Simulation summary

PET-OMAD-S (machine-learned potential) predicts that tetragonal I4 Li2 Mg1 (P-42m) has a lowest optical-branch frequency at the BZ center (negative for an imaginary mode) of 37.25 1/cm.
PBE gives monoclinic Mo2 Nb1 Zr1 (P2/m) a density of electronic states g(E) within roughly 0.2 eV on either side of the Fermi level of 1.043 states/eV per atom.